Calculated properties

| compound | system | method | remark | result |
|---|---|---|---|---|
| pristine (0001) facet of β-phase Si3N4 | N atom (in C10H29N5Ta; bonded to 2 C and Ta, and to Si of the surface; N-C 1.50 to 1.51 Å, N-Ta 2.25 Å, N-surface Si 1.84 Å) of reacted Ta(NMe2)5 (split into C8H23N4Ta (on N and Si), H (on N) and C2H6N (on Si)), surface concentration Γ = 0.67 nm⁻² | HSE06 ΔSCF on r²SCAN+rVV10 geometries | its lab check passed, but had no case like this; the surface is metastable, as it has a lower form; other products may be lower | N 1s core ionization energy (relative to the vacuum level of the surface with no adsorbate, calibrated using one experimental peak) 405.23 eV; ΔBE(N 1s) vs. the substrate peak 2.57 eV |
| bare m-HfO2(-111) surface | N atom (in C8H24N4Ta; bonded to 2 C and Ta; N-C 1.46 Å, N-Ta 1.99 Å) of the adsorbed product of the step Ta(NMe2)5 → Ta(NMe2)4* + NMe2*, surface concentration Γ = 0.76 nm⁻² | PBEsol ΔSCF on r²SCAN+rVV10 geometries | its lab check passed, but had no case like this; the product may have lower forms | N 1s core ionization energy (relative to the vacuum level of the surface with no adsorbate, calibrated using one experimental peak) 403.95 eV |